Computed values

| crystal | space group | theory | calculated lowest direct bandgap [eV] | calculated E_g^SOC [eV] |
|---|---|---|---|---|
| CsRbHg2Cl6 | C2/c | r2SCAN+rVV10 | 3.45 | 3.30 |